DFT results

crystal, case, theory, remark, minimum energy thermochemically required for the reaction at 0 K [eV]
gas-phase dissociative ionization e⁻ + C6H5I → Ph + I⁺ + 2 e⁻, parent molecule: iodobenzene, PBE0-D3(BJ)//ωB97X-D3(BJ), -, 13.22
gas-phase dissociative ionization e⁻ + SiHMeCl → SiHMe + Cl⁺ + 2 e⁻, -, B2GP-PLYP-D3(BJ)//ωB97X-D3(BJ), not checked against measurements, 16.67
the gas-phase dissociative ionization e⁻ + Mo(CO)4(N2) → Mo(CO)4 + N2⁺ + 2 e⁻, -, B2GP-PLYP-D3(BJ)//ωB97X-D3(BJ), not checked against measurements, 16.47
gas-phase dissociative ionization e⁻ + 1-C4H8 → C2H5⁺ + C2H3 + 2 e⁻, parent molecule: 1-butene, r2SCAN-D4//ωB97X-D3(BJ), -, 12.14
the gas-phase dissociative ionization e⁻ + Au(OH) → Au + OH⁺ + 2 e⁻, -, ωB97M-V//ωB97X-D3(BJ), not checked against measurements, 15.29
the gas-phase dissociative electron attachment e⁻ + SeH(iPr) → SeH⁻ + iPr, -, PBE0-D3(BJ)//ωB97X-D3(BJ), not checked against measurements, 0.41
V⁻ formation from gaseous V(OH) by electron attachment with loss of neutral OH, -, PBE0-D3(BJ)//ωB97X-D3(BJ), not checked against measurements, 3.92
gas-phase dissociative ionization e⁻ + SnMe2Et → SnMeEt⁺ + CH3 + 2 e⁻, -, CCSD(T)//ωB97X-D3(BJ), not checked against measurements, 9.26
the gas-phase dissociative ionization e⁻ + CHBr2 → CHBr⁺ + Br + 2 e⁻, -, B2GP-PLYP-D3(BJ)//ωB97X-D3(BJ), not checked against measurements, 11.88
gas-phase DEA reaction e⁻ + HfI → Hf + I⁻, -, ωB97M-V//ωB97X-D3(BJ), not checked against measurements; an atom's spin-orbit lowering may be too small, 0.41
gas-phase dissociative ionization e⁻ + AlF3(thf) → AlF2(thf) + F⁺ + 2 e⁻, thf: tetrahydrofuran, r2SCAN-D4//ωB97X-D3(BJ), not checked against measurements, 24.56
dissociative electron attachment to gas-phase CHF2CHF yielding CHF2CF⁻ + H, "parent molecule: 1,2,2-trifluoroethyl radical", CCSD(T)//ωB97X-D3(BJ), not checked against measurements, 2.58
dissociative electron attachment to gas-phase IrOBr4 yielding O⁻ and IrBr4, -, ωB97M-V//ωB97X-D3(BJ), "not checked against measurements; unsure, as CCSD(T) disagrees; a ground state's spin is unsure", 1.41
gas-phase dissociative electron attachment e⁻ + P(OEt)2 → P(OEt)⁻ + OEt, -, r2SCAN-D4//ωB97X-D3(BJ), not checked against measurements; a structure keeps a stray imaginary mode, 2.74
CHF2CF2⁻ + CHF2 channel of dissociative attachment to CHF2CF2CHF2 in the gas phase, "parent molecule: 1,1,2,2,3,3-hexafluoropropane", ωB97M-V//ωB97X-D3(BJ), not checked against measurements, 2.32
the gas-phase dissociative electron attachment e⁻ + PbS2 → PbS + S⁻, -, PBE0-D3(BJ)//ωB97X-D3(BJ), not checked against measurements, -0.20
the gas-phase dissociative electron attachment e⁻ + Si(NCO) → Si⁻ + NCO, -, B2GP-PLYP-D3(BJ)//ωB97X-D3(BJ), not checked against measurements, 3.51
the gas-phase dissociative electron attachment e⁻ + ZnHF → ZnF⁻ + H, -, PBE0-D3(BJ)//ωB97X-D3(BJ), not checked against measurements, 1.44
gas-phase ion-pair formation e⁻ + W(SiMe3)F5 → WF5⁻ + SiMe3⁺ + e⁻, -, PBE0-D3(BJ)//ωB97X-D3(BJ), not checked against measurements, 5.89
gas-phase dissociative ionization e⁻ + GeMeBr2 → GeBr2 + CH3⁺ + 2 e⁻, -, r2SCAN-D4//ωB97X-D3(BJ), not checked against measurements, 11.43
gas-phase DEA reaction e⁻ + BCl → B + Cl⁻, -, ωB97M-V//ωB97X-D3(BJ), not checked against measurements, 1.75
NSi2H6⁻ + BCl2 fragmentation channel in DEA to gaseous BCl2(NSi2H6), -, CCSD(T)//ωB97X-D3(BJ), not checked against measurements, 2.84
electron-induced ion-pair dissociation of gaseous HfF3(NH3) into NH3⁺ and HfF3⁻, -, CCSD(T)//ωB97X-D3(BJ), not checked against measurements, 9.70
gas-phase electron-impact dissociative ionization Pt(O2CH)2 + e⁻ → O2CH⁺ (rearranged) + Pt(O2CH) + 2e⁻, -, r2SCAN-D4//ωB97X-D3(BJ), not checked against measurements, 12.48
gas-phase dissociative electron attachment e⁻ + AlMe2(dmp) → AlMe2 + dmp⁻, dmp: 3-dimethylaminopropyl, B2GP-PLYP-D3(BJ)//ωB97X-D3(BJ), not checked against measurements, 4.41
RuBr2(CO)3⁻ + CO channel of dissociative attachment to RuBr2(CO)4 in the gas phase, -, B2GP-PLYP-D3(BJ)//ωB97X-D3(BJ), not checked against measurements, -1.66
the gas-phase dissociative electron attachment e⁻ + CHF2 → CHF + F⁻, -, r2SCAN-D4//ωB97X-D3(BJ), not checked against measurements, 1.83
polar dissociation of an isolated SiH(OH)2 molecule to Si(OH)2⁺ and H⁻ by electron impact, -, CCSD(T)//ωB97X-D3(BJ), not checked against measurements, 10.12
the gas-phase dissociative electron attachment e⁻ + SiHFClI → SiHFI⁻ + Cl, -, ωB97M-V//ωB97X-D3(BJ), not checked against measurements, 2.33
the gas-phase dissociative ionization e⁻ + CF3CH2I → CF3CH2⁺ (rearranged) + I + 2 e⁻, "parent molecule: 1,1,1-trifluoro-2-iodoethane", B2GP-PLYP-D3(BJ)//ωB97X-D3(BJ), this method's mean absolute error is over its lab check's limit, 11.23
dissociative electron attachment to gas-phase NbF2Cl2 yielding NbF2Cl⁻ + Cl, -, B2GP-PLYP-D3(BJ)//ωB97X-D3(BJ), not checked against measurements; a ground state's spin is unsure, 2.85
"dissociative electron ionisation of an isolated CF3CH=CHF molecule into F⁺, neutral CF3CHCH and 2 outgoing electrons", "parent molecule: (E)-1,3,3,3-tetrafluoropropene", CCSD(T)//ωB97X-D3(BJ), -, 22.62